Calculated properties

Formula; Case; Theory; Remark; Mean length of the stretching bonds [Å]
amorphous SiO2 surface model (OH coverage = 4.1 nm⁻²); "band of the O-H stretch of hydrogen-bonded OH bonded to Si (the higher in wavenumber of 2 such; one mode per cell) at the reacting site before the step O-H* + SiMe3(OEt) → O-SiMe2(OEt)* + CH4, cell covering 1.5 square nanometres"; DFT-PBEsol; one small patch, and a learned potential made the glass; 0.991